HSE06 predicts that Ag2BaSi2 (I4/mmm) (+1% biaxial strain in the (110) plane) has a lowest ω_opt(Γ) (< 0 if imaginary) of 68.98 1/cm. B1WC predicts that Rb2LiNaS2 (C2) has a theoretical minimum direct energy gap of 2.916 eV. PBEsol predicts that W2HfN3 (R32) has a DOS within ~0.4 eV of EF of 0.347 states/eV per atom, a G_VRH of 205.5 GPa, a VRH Young's modulus of 517.9 GPa, an elastic stiffness c11 of 635.8 GPa, an elastic stiffness c12 of 194.6 GPa and an elastic stiffness c13 of 203.9 GPa. HSE06+BSE gives Cs3FI2 (P-3m1) an index of refraction at 589 nm (excitons included) of 1.851. SCAN predicts that ScNi4In (F-43m) has a volume of 13 Å3/atom. PBEsol gives In2CaBaN2 (Imma) (remark: without LO-TO splitting) a highest-frequency Γ mode without LO–TO splitting of 589 1/cm. r²SCAN+rVV10 predicts that PtCu3 (Pm-3m) (+3% uniaxial strain along [110]) has a DOS within ~0.2 eV of EF of 0.432 states/eV per atom and an average Fermi velocity of 6.093 10⁵ m/s. HSE06 predicts that Al5Nb (P6_322) has a DOS within ~0.4 eV of EF of 0.446 states/eV per atom. PET-OMat-S (machine-learned potential) gives AgBaIBr2 (C2/m) an enthalpy of formation of -1.5 eV atom⁻¹. PBEsol gives ordered In0.2Ga0.8N (Imm2) a compression modulus of 174 GPa. r2SCAN predicts that AlCu2Zr (P6_3/mmc) has a density of 6.671 g/cm3, an average distance from each atom to its closest neighbor of 2.571 Å, a unit-cell edge length a of 4.198 Å, a unit-cell edge length c of 8.001 Å and a mean Al-site bond distance (CN = 6) of 2.525 Å. PET-OMat-S (machine-learned potential) gives In7P4As2Sb (R3m) an elastic stiffness c44 of 24.07 GPa, a ν_VRH of 0.274, a Vickers hardness (empirical model) of 4.014 GPa, a polycrystalline longitudinal sound velocity of 4.152 km s⁻¹, a polycrystalline transverse sound velocity of 2.315 km s⁻¹ and a Debye temperature ΘD from the average sound velocity of 250.7 K. r2SCAN predicts that GaAl5P6 (P-4m2) (at 2 GPa) has a theoretical bandgap energy of 1.9 eV. PBEsol predicts that InGaP2 (Cmmm) (at 3 GPa) (remark: doubtful) has a low-frequency dielectric constant of 12. r2SCAN predicts that AgRbCsSb (Ama2) (+3% biaxial strain in the (001) plane) has a volume of 42 Å3/atom. r2SCAN gives Nb2TaZrN4 (P3m1) a unit-cell edge length a of 3.008 Å, a unit-cell edge length c of 11.16 Å, a density of 9.756 g/cm3 and an average distance from each atom to its closest neighbor of 2.208 Å.